Q: What does r2SCAN+rVV10 give for single-layer SnSe with the SnS-type structure (at +4% strain along the armchair axis with the other axis held, in a form that is relaxed from a start with the two planes slid opposite ways, and the metals close together between the chalcogens, on the polar form's lattice) (remark: not checked against measurements)?
A: The energy referenced to the polar state is 150.81 meV per 4-atom cell.

Task: estimate the rev-vdW-DF2 result for the reaction Ru(tmm)(CO)3* → Ru(CO)3* + tmm* on Ru(10-15) precovered with 2.4 tmm per nm² (1.69 nm² cell, tmm: trimethylenemethane) (remark: this method missed its lab check on clean surfaces' barriers; the barrier may be far too high, as the path may not begin at the reactant's lowest pose).
Answer: apparent activation energy relative to the gas-phase reactant -2.63 eV

Q: What does r2SCAN+rVV10 give for an unsupported w-ZnO(0001) film (P6_3mc, 6 cation layers) (2×2 supercell, 1 F⁻ adsorbed on the positive surface and as many H⁺ on the negative surface per 36 Å² cell) (remark: not checked against measurements)?
A: The average bond length in cation layer 1 from the positive polar surface is 1.949 Å, the average bond length in cation layer 2 from the positive polar surface is 1.951 Å, the average bond length in cation layer 3 from the positive polar surface is 1.948 Å, the average bond length in cation layer 4 from the positive polar surface is 1.948 Å, the average bond length in cation layer 5 from the positive polar surface is 1.948 Å and the average bond length in cation layer 6 from the positive polar surface is 1.928 Å.

Task: estimate the rev-vdW-DF2 on r2SCAN+rVV10 geometries result for the reaction Si-O + HBr → Si-Br + H-O of one molecule with one Si-O bond in Si₃₆O₇₅H₆ model of amorphous SiO₂ with a 1:6 OH-to-Si ratio (one typical bond, r = 1.61 Å, θ(Si–O–Si) = 156°, nearest neighbors of attacked Si: 4 O, of leaving O: 2 Si) (remark: not checked against measurements; the glass is a bond-switching model).
Answer: encounter complex energy relative to the infinitely separated molecule and glass 0.00 eV

Q: What does DFT (LDA) give for Ca-Sn co-doped wurtzite AlN with 4.17% Ca and 4.17% Sn on the cation sites (0 GPa, one Al₄₄Ca₂Sn₂N₄₈ quasirandom supercell, lowest of the unconstrained ferroelectric switching paths found, 48 formula units) (remark: not checked against measurements)?
A: The polarization switching barrier is 86.4 meV per formula unit.

Q: What does DFT-r2SCAN give for Nb diffusion along the Σ11 (113)[1-10] symmetric tilt grain boundary in fcc Rh (remark: this method missed its lab check)?
A: The segregation energy from the Rh lattice interior, most stable bulk site as reference (negative = stable segregation) is -0.05 eV.

Q: What does DFT-HSE06 give for Fe_Ga–V_N in GaN (M_tot = 5 μ_B at q = +1, M_tot = 4 μ_B at q = 0) (remark: such values missed their lab check)?
A: The Franck–Condon shift dFC in charge state +1, from the geometry of charge state 0 is 0.53 eV, the S (q = +1, from the q = 0 geometry) is 12, the effective vibrational quantum ħΩ at charge +1 along the generalized coordinate Q between charge states +1 and 0 is 36 meV, the Franck–Condon shift dFC in charge state 0, from the geometry of charge state +1 is 0.52 eV, the S (q = 0, from the q = +1 geometry) is 12 and the effective vibrational quantum ħΩ at charge 0 along the generalized coordinate Q between charge states +1 and 0 is 34 meV.

Q: What does r2SCAN+rVV10 give for the band of the O-H stretch of hydrogen-bonded OH bonded to Hf and Si (one mode per cell) at the reacting site before the step O-HfCl3* + MeOH → O-HfCl2(OMe)* + HCl (earlier: HfCl4 binds at O-H and loses Cl as HCl) on α-cristobalite SiO2(101) with 4.9 single silanols per nm² (1.6 nm² cell) (remark: not checked against measurements)?
A: The out-of-plane IR intensity per cell is 0.5 km/mol.

Task: estimate the PBEsol on HSE06 geometries result for Y_Al–Zn_Al in AlN (charge 0, spin 1/2, about Cs symmetry, nucleus: N with 2 Al at 1.86 to 1.87 Å, 1 Zn at 2.07 Å and 1 Y at 2.17 Å, with the most spin).
Answer: ¹⁴N Fermi contact hyperfine constant 15.1 MHz, nitrogen-14 anisotropic hyperfine parameter (A∥ − a)/2 19.9 MHz, ¹⁴N nuclear quadrupole coupling constant 3.37 MHz and Voronoi spin population of the atom 0.424 electrons

Task: estimate the DFT-r2SCAN result for Cl diffusion along the coincidence interface of Ru(0001) with Si-terminated 3C-SiC(111) (matched at 4:3 surface cells, rotated by 30°, SiC strained by 1.4% and 1.4%) (remark: this method missed its lab check; an idealized interface).
Answer: segregation energy from the Ru lattice interior, most stable bulk site as reference (negative = stable segregation) -2.01 eV

Task: estimate the DFT (LDA) result for Ba,Ta-codoped polar orthorhombic Hf₀.₅Zr₀.₅O₂ (Pca2₁) with 3.12% Ba and 6.25% Ta on the cation sites (σ = 0, Zr₁₅Hf₁₄Ta₂BaO₆₄ SQS (one configuration), homogeneous P reversal through Pbcm, O anions traversing the metal planes) (remark: the same calculation in r2SCAN+rVV10 missed its lab check; real films switch at far lower fields).
Answer: theoretical intrinsic coercivity from the steepest slope of the polarization-reversal path, forward 16.9 MV/cm and intrinsic Ec from the steepest slope of the path (backward) 17.0 MV/cm

Task: estimate the r2SCAN on r2SCAN+rVV10 geometries result for the reaction Zn-O + HF → Zn-F + H-O of one molecule with one Zn-O bond in amorphous ZnSnO3 (at one 2.07 Å bond picked for a low transition state, with the attacked Zn bonded to 4 O, and the leaving O to 3 Zn and 1 Sn at angles of 97°, 111° and 125° to the bond) (remark: the same calculation in r2SCAN+rVV10 missed its lab check on reaction energies; a learned potential made the glass; other bonds change too; the search is unsure in glasses with a metal; the molecule falls apart with no barrier; includes a lasting rearrangement of the glass).
Answer: energy change on reaction, starting from the free gas and the gas-free glass (negative when favoured) -0.49 eV

Q: What does r2SCAN+rVV10 give for an unsupported (101) slab of rutile SnO₂ (space group P42/mnm) containing 3 cation layers (without adsorbed species) (remark: not checked against measurements)?
A: The surface energy (mean of both faces) is 1.94 J/m², the ΔE vs. bulk rutile (P42/mnm) is 1096.1 meV per cation and the absolute vacuum-level difference between the two surfaces is 0.00 eV.

Q: What does PBEsol ΔSCF on r2SCAN+rVV10 geometries give for a surface O atom (bonded to H and Ga, and to Ti of the adsorbate; 0.4 Å below the adsorbate-free surface's top heavy atom; one of 2 alike) beside the adsorbed product of the step O-H* + TiCl4 → O-TiCl3* + HCl on hydroxylated β-Ga2O3(010), with 5.8 terminal OH and 5.8 bridging OH per nm² (coverage 0.73 per nm²) (remark: its lab check passed, but had no case like this; the product may have lower forms)?
A: The O 1s binding energy (referenced to the vacuum level of the adsorbate-free surface, calibrated to one measured line) is 537.26 eV and the EB(O 1s) − EB(substrate O 1s) is 1.49 eV.

Task: estimate the DD-PBE0 on HSE06 geometries result for N on O's site next to Ta on Hf's site in HfO2 (Pca21) (charge +1, spin 1/2, on the O site with 3 Hf at a mean 2.10 Å, about C1 symmetry, nucleus: Hf with 6 O at 2.03 to 2.24 Å and 1 N at 2.25 Å, 2.25 Å from the atom with the most spin) (remark: hardly checked against measurements for such a metal; the electron may be partly the host's own; the isotropic part lacks core polarization).
Answer: isotropic hyperfine coupling constant of ¹⁷⁷Hf -14.4 MHz and ¹⁷⁷Hf anisotropic hyperfine parameter b (A∥ = a + 2b) -0.56 MHz

Q: What does r2SCAN+rVV10 give for the reaction Si-N + HCl → Si-Cl + H-N of one molecule with one Si-N bond in silicon-rich hydrogenated amorphous silicon nitride (SiN:H) with 13% H (modelled as Si52N56H16) (at one 1.71 Å bond picked as typical, with the attacked Si bonded to 4 N, and the leaving N to 3 Si at angles of 105° and 117° to the bond, with the molecule beside it, before it reacts) (remark: the glass is a bond-switching model)?
A: The partial charge of the attacked silicon from Bader analysis is 3.08 e, the AIM charge on the departing nitrogen atom is -2.31 e, the QTAIM charge of the molecule's Cl atom is -0.42 e and the partial charge (Bader) on the transferred H is 0.36 e.

Q: What does HSE06 ΔSCF on r2SCAN geometries give for the O atom (of those within 4 Å) whose 1s level changes most at an O vacancy holding one H (charge +1) in amorphous 5:1:3 indium-gallium-zinc oxide (remark: not checked against measurements; a learned potential made the glass; some sites aren't minima in HSE06; some sites include a lasting rearrangement of the glass)?
A: The intersite spread in the chemical shift of the O 1s photoelectron binding energy (1σ, 18 sites) is 0.38 eV.

Q: What does r2SCAN+rVV10 give for the reaction Sc* + 3 F* + 2 Ga(NMe2)3(g) → Sc vacancy + ScF(NMe2)2(g) + 2 GaF(NMe2)2(g) at a top Sc atom (originally bonded to 6 F) on ScF3(100) at its sixfold site (1.62 nm² cell) (remark: this method missed its lab check on which materials etch; includes a rearrangement of the surface; the vacancy's form may be peculiar to r2SCAN+rVV10)?
A: The overall reaction energy per atom removed is 5.71 eV.

Q: What does DFT-r2SCAN give for Mg diffusion along the coincidence interface between Cu (111) and the O-terminated (0001) face of α-quartz SiO₂ (4:1 coincidence cell, rotation angle 0°, SiO₂ strained by 2.8% and 2.8%) (remark: this method missed its lab check; an idealized interface; may depend on the cell's width)?
A: The Em(Mg_i) along [12̄1], interstitial or interstitialcy is 1.59 eV.

Q: What does r2SCAN ΔSCF on r2SCAN+rVV10 geometries give for a C atom (in CO; bonded to O, and to Si and Ge of the surface) of reacted CO (inserted into a surface Ge-Si bond) on Si₀.₅Ge₀.₅(100) slab with one Si-bound OH and one Ge-bound H per dimer, alternating between the two sides of the row (at a coverage of 0.82/nm²) (remark: one random arrangement of the alloy; other products may be lower; less sure, as electrons probably drifted into a level that the hole pulls down)?
A: The C 1s binding energy (referenced to the vacuum level of the adsorbate-free surface, calibrated to one measured line) is 289.81 eV.

Task: estimate the rev-vdW-DF2 result for Si3H8 adsorbed on Si-terminated tetragonal MoSi2(112) precovered with 14.5 F per nm² (1.24 nm² cell) (remark: the surface itself rearranges; the layer rearranges into a lower form than its reference; may include a further rebuilding of the surface).
Answer: total net Bader charge summed over the adsorbate atoms 0.12 e, ΔΦ_ads -0.34 eV and ω_max of the adsorbate (harmonic) 2179 cm^-1

Task: estimate the RPBE result for O diffusion along the coincidence interface of Ru(0001) with TiN(001) (16:11 coincidence cell, rotation angle 4.3°, TiN strained by 3.1% and -0.2%) (remark: the same calculation in r2SCAN missed its lab check; an idealized interface).
Answer: Q along [21̄1̄0] (formation + migration) 1.63 eV, Q along [011̄0] (formation + migration) 1.63 eV, change in diffusion activation energy from bulk to boundary (direction of lowest activation energy) 0.65 eV and effective boundary activation energy with segregation, Qgb + E_seg, minus the bulk activation energy (lowest-Q direction) -1.57 eV

Q: What does r2SCAN+rVV10 give for the etch step *AsH2 + *AsH → *As + AsH3(g) (AsH3 forming from AsH2 and a neighbouring AsH; once the site has reacted with 3 HBr) on clean InAs(110) slab (periodic surface cell, 1.57 nm² in area)?
A: The interatomic As-H distance in the activated complex (bond made by the reaction) is 1.93 Å, the r(As-H) at the TS, bond broken is 1.76 Å, the As–In distance at the saddle point, shorter of two bonds broken by the reaction is 2.66 Å, the As-In interatomic distance at the saddle point, longer of two bonds the reaction breaks is 3.63 Å and the lower bound on the barrier's imaginary frequency along the reaction coordinate at the transition state is 566 cm^-1.

Task: estimate the r2SCAN+rVV10 result for a surface O atom (bonded to 2 Al, and to Al of the adsorbate; level with the adsorbate-free surface's top heavy atom) beside the adsorbed product of the step O-H* + AlMe2(OiPr) → O-AlMe(OiPr)* + CH4 on hydroxylated (0001) surface of α-Al₂O₃ with a bridging OH density of 15.3 nm⁻² (at a coverage of 0.73/nm²) (remark: the product may have lower forms).
Answer: smallest bonded O–Al distance 1.79 Å, d_max(O–Al) 1.87 Å and substrate–adsorbate bond distance d(O–Al) 1.75 Å